DFT results

Calculations on interstitial Cl in amorphous InGaZnO4 (cooled at 3 K/ps) (at a site where it rests at charge -1 as a chloride ion, with Cl bonded to Zn at 2.56 Å, In at 2.62 Å, In at 3.00 Å, Fermi level at the conduction band minimum, against ½Cl2) with DD-PBE0 (remark: a learned potential made the glass; not checked against measurements; one site in one model) yield a formation energy (charge -1) of -0.94 eV. With r2SCAN+rVV10//rev-vdW-DF2, we obtain for SiHF* ⟶ SiH* + F* at the Si-terminated (011) facet of IrSi (lattice constants b < a < c) (remark: not checked against measurements) a reaction energy (each species adsorbed separately) of 0.02 eV. Calculations on Si on Al's site next to a vacancy of O in alpha-Al2O3 in R-3c (charge -2, spin 1/2, about C1 symmetry, nucleus: Al with 5 O at 1.88 to 2.06 Å, 2.29 Å from the atom with the most spin) with r2SCAN on HSE06 geometries yield a quadrupole coupling eQVzz/h of ²⁷Al of -18.3 MHz and a net spin on the atom (in its Voronoi cell) of 0.033 electrons. With dielectric-dependent range-separated hybrid r2SCAN, we obtain for phosphorus atom replacing selenium in a free-standing 1T-HfSe₂ monolayer (remark: depends on the cell's size; one charge is never the lowest in HSE06 (negative U); such values missed their lab check) a transition level above valence band (+1/0) of 0.42 eV, a transition level below conduction band (+1/0) of 1.63 eV and a transition level relative to the vacuum level (+1/0) of -6.07 eV.